We ran PET-OMat-S (machine-learned potential) on a sheet of HfBiCl (+2% biaxial strain in its plane) and found that its lowest zone-center optical phonon frequency (negative if imaginary) is 33.13 cm⁻¹.

We ran SevenNet-0 (machine-learned potential) on trigonal GeSi3 (space group P3m1, #156) (+1% isotropic strain within the (10-10) plane) and found that its lowest zone-center optical phonon frequency (negative if imaginary) is 115.0 cm⁻¹.

We ran DFT (PBEsol) on trigonal Cd2PI (space group P3m1, #156) and found that its lowest zone-center optical phonon frequency (negative if imaginary) is 29.83 cm⁻¹.

When fluorite-type cobalt disilicide (space group Fm-3m, #225) (ε_[111] = -0.5%, uniaxial) is calculated with DFT (PBEsol), the lowest zone-center optical phonon frequency (negative if imaginary) is 342.0 cm⁻¹.

We ran r2SCAN meta-GGA on half-Heusler niobium iron antimonide and found that its lowest zone-center optical phonon frequency (negative if imaginary) is 208.4 cm⁻¹.

When K2TaNbO6 (space group P4/mmm) (+1% biaxial strain in the (110) plane, other dimensions held) is calculated with DFT (PBEsol), the lowest zone-center optical phonon frequency (negative if imaginary) is -195.6 cm⁻¹.

When orthorhombic boron nitride (BN) (space group Fmm2, #42) (+2.4% isotropic strain within the (010) plane) is calculated with GFN1-xTB (tight binding), the lowest zone-center optical phonon frequency (negative if imaginary) is 654.9 cm⁻¹.

When trigonal Tl2As2TiS6 (space group P-3, #147) is calculated with PET-MAD-S 1.6 (machine-learned potential), the lowest zone-center optical phonon frequency (negative if imaginary) is 35.63 cm⁻¹.

We ran GFN1-xTB (tight binding) on hexagonal gallium monoarsenide (GaAs) (space group P6_3mc, #186) (with the lattice vectors of InAs) and found that its lowest zone-center optical phonon frequency (negative if imaginary) is 55.99 cm⁻¹.

We ran r2SCAN+D3(BJ) on rhombohedral diindium trioxide (sheared by +1.5% between the [1-100] and [0001] axes) and found that its lowest zone-center optical phonon frequency (negative if imaginary) is 128.6 cm⁻¹, its direction-averaged optical dielectric constant is 4.444 and its zero-frequency electronic refractive index (directional average) is 2.108. When unstrained In2O3 (Ia-3) is measured, the refractive index is 1.95 (at 1250 nm). When unstrained In2O3 (bixbyite, Ia-3) is measured, the electronic permittivity is 4.6.

We ran PET-OMat-S (machine-learned potential) on Co3Ni3Cd2N2 (space group P4mm) and found that its lowest zone-center optical phonon frequency (negative if imaginary) is 97.41 cm⁻¹.

When tetragonal K2TaBiO6 (space group P4/mmm, #123) is calculated with DFT (PBE) (remark: doubtful), the lowest zone-center optical phonon frequency (negative if imaginary) is -153.4 cm⁻¹.

We ran PBE+D4 on hexagonal Al2SeS (space group P-6m2, #187) and found that its lowest zone-center optical phonon frequency (negative if imaginary) is 27.48 cm⁻¹.

We ran DFT-LDA on rhombohedral InGaNAs (space group R3m, #160) and found that its lowest zone-center optical phonon frequency (negative if imaginary) is 45.18 cm⁻¹.

When rhombohedral GaAlP2 (space group R3m, #160) is calculated with DFT (PBEsol), the lowest zone-center optical phonon frequency (negative if imaginary) is 89.46 cm⁻¹ and the direction-averaged optical dielectric constant is 9.466.

When a sheet of TlBr (+3.2% biaxial strain in its plane) is calculated with DFT-LDA, the lowest zone-center optical phonon frequency (negative if imaginary) is 22.35 cm⁻¹.

When MgCd2O3 (space group P-3m1) (+2% biaxial strain in the (0001) plane, other dimensions held) is calculated with MACE-MPA-0 (machine-learned potential), the lowest zone-center optical phonon frequency (negative if imaginary) is 81.49 cm⁻¹.

When rhombohedral NaYAsBr (space group R3m, #160) (+2% isotropic strain within the (0001) plane) is calculated with PET-OMAD-S (machine-learned potential), the lowest zone-center optical phonon frequency (negative if imaginary) is 75.44 cm⁻¹.

When collapsed tetragonal calcium iron arsenide (space group I4/mmm, #139) (-0.8% isotropic strain within the (110) plane) is calculated with DFT (PBEsol), the lowest zone-center optical phonon frequency (negative if imaginary) is 158.3 cm⁻¹.

We ran PET-MAD-S 1.6 (machine-learned potential) on NbSiC2 (space group P3m1) and found that its lowest zone-center optical phonon frequency (negative if imaginary) is 107.0 cm⁻¹.

We ran PET-OMAD-S (machine-learned potential) on rhombohedral ScInN2 (space group R-3m, #166) (+2.4% isotropic strain within the (0001) plane) and found that its lowest zone-center optical phonon frequency (negative if imaginary) is 142.1 cm⁻¹.

When MnFe6Co (space group P4/mmm) is calculated with MEAM (force field), the lowest zone-center optical phonon frequency (negative if imaginary) is 105.3 cm⁻¹.

When tetragonal W2SiN (space group P4/mmm, #123) is calculated with PET-OMat-S (machine-learned potential), the lowest zone-center optical phonon frequency (negative if imaginary) is -318.2 cm⁻¹.

We ran PET-OMAD-S (machine-learned potential) on orthorhombic Ta5MoN6 (space group Pmm2, #25) and found that its lowest zone-center optical phonon frequency (negative if imaginary) is 117.2 cm⁻¹.

When monoclinic Pd2Co6GeSi7 (space group Pm, #6) is calculated with PET-OMat-S (machine-learned potential), the lowest zone-center optical phonon frequency (negative if imaginary) is 111.6 cm⁻¹.

We ran r2SCAN meta-GGA on Ga4AlN5 (space group I-4m2) and found that its lowest zone-center optical phonon frequency (negative if imaginary) is 133.8 cm⁻¹, its direction-averaged optical dielectric constant is 5.201 and its zero-frequency electronic refractive index (directional average) is 2.281. As measured, Al0.2Ga0.8N (alloy, P63mc) has an electronic permittivity of 4.77 (film, in the basal plane, infrared reflectance fit).

We ran DFT (PBEsol) on orthorhombic titanium orthosilicate (TiSiO4) (space group Cmmm, #65) (+4.5% axial strain along [001] at fixed cross-section) and found that its lowest zone-center optical phonon frequency (negative if imaginary) is -98.65 cm⁻¹.

We ran MACE-MPA-0 (machine-learned potential) on LiMgPdSn (space group F-43m) and found that its lowest zone-center optical phonon frequency (negative if imaginary) is 120.9 cm⁻¹.

We ran SevenNet-0 (machine-learned potential) on hexagonal VMnZnAl9 (space group P-6m2, #187) and found that its lowest zone-center optical phonon frequency (negative if imaginary) is -48.79 cm⁻¹.

We ran CHGNet 0.3.0 (machine-learned potential) on PbSnO3 (space group Pm-3m) (at 20 GPa) and found that its lowest zone-center optical phonon frequency (negative if imaginary) is 25.38 cm⁻¹.

When WC-type niobium(III) nitride (-0.8% isotropic strain within the (0001) plane) is calculated with DFT (PBE), the lowest zone-center optical phonon frequency (negative if imaginary) is 515.1 cm⁻¹.

We ran SevenNet-l3i5 (machine-learned potential) on orthorhombic Ca2TiSnO6 (space group Pmm2, #25) and found that its lowest zone-center optical phonon frequency (negative if imaginary) is 43.60 cm⁻¹.